First-principles data

| Crystal | Case | Theory | Remark | Isotropic ²⁷Al hyperfine coupling a [MHz] | Axial ²⁷Al hyperfine coupling b (A∥ = a + 2b) [MHz] |
|---|---|---|---|---|---|
| 2H-AlN | substitutional magnesium on the aluminum site adjacent to substitutional yttrium on the aluminum site (MgAl–YAl), charge +1, spin 1, about C1 symmetry, nucleus: Al with 4 N at 1.86 to 1.90 Å, 3.31 Å from the atom with the most spin | r2SCAN on HSE06 geometries | the isotropic part lacks core polarization | -13.0 | 0.35 |
| sapphire (Al₂O₃) | cobalt in an interstitial position (Coᵢ), charge +2, spin 3/2, about Ci symmetry, nucleus: Al with 6 O at 1.83 to 2.01 Å, 3.69 Å from the atom with the most spin, mean of 2 alike | PBEsol on HSE06 geometries | the isotropic part lacks core polarization | 1.83 | 0.50 |